DFT results

## CaAg2GeS4 (I222), +1.5% uniaxial strain along [100]
DFT-PBEsol results
lowest optical phonon frequency at Γ (imaginary shown as negative): 50.86 cm⁻¹